DFT results

* bare AlN(10-10), surface Al atom (bonded to 3 N, and to Cl of the adsorbate; level with the adsorbate-free surface's top heavy atom; one of 2 alike) beside the adsorbed product of the step Si2Cl6 → SiCl3* + SiCl3* (SiCl3 = trichlorosilyl), coverage 1.08 per nm²: r2SCAN on r2SCAN+rVV10 geometries (remark: the product may have lower forms) ground-state partial charge on Al from Bader analysis 2.39 e, QTAIM charge of Al in the presence of the core hole, including the hole's charge 2.64 e, max–min spread in initial-state Al 2p3/2 chemical shifts among like atoms 0.28 eV